* LiCl·H2O (Cmcm), holes: r2SCAN+SOC thermopower S with 1e+18 carriers/cm³ at 600 K 834 μV/K, thermopower S with 1e+19 carriers/cm³ at 600 K 635 μV/K, thermopower S with 1e+20 carriers/cm³ at 600 K 438 μV/K, thermopower S with 1e+21 carriers/cm³ at 600 K 245 μV/K
* monoclinic Ba2PdAs2O8 (C2/m), holes: r2SCAN+SOC (remark: The holes are so heavy that they may hop rather than move in bands, which the calculation assumes) thermopower S with 1e+18 carriers/cm³ at 600 K 784 μV/K, thermopower S with 1e+19 carriers/cm³ at 600 K 586 μV/K, thermopower S with 1e+20 carriers/cm³ at 600 K 387 μV/K, thermopower S with 1e+21 carriers/cm³ at 600 K 182 μV/K